{"formula": "C8H4N4O2Pb", "sg": "No. 20", "xc": "r2SCAN+rVV10", "nearest neighbours (C–H) [Å]": 1.08, "nearest neighbours (C–O) [Å]": 1.26, "nearest neighbours (N–N) [Å]": 1.30, "nearest neighbours (C–N) [Å]": 1.33, "nearest neighbours (C–C) [Å]": 1.39, "nearest neighbours (Pb–O) [Å]": 2.46}